Crystal & Symmetry & Method & Unscreened plasma energy of free electrons [eV] & Least unscreened plasma energy over polarisations [eV] & Lowest plasmon [eV] & Plasmonic quality −ε1/ε2 at 633 nm & Sunlight absorbed by an opaque piece [%] & Daylight through a 10 nm film [%] \\
\hline
Mg5Pd3 & P-62m & r2SCAN & 6.28 & 5.54 & 7.49 & 0.78 & 30 & 34 \\
Al2HfLaPd4 & P-6m2 & r2SCAN & 4.25 & 2.50 & 12.81 & 0.11 & 42 & 44 \\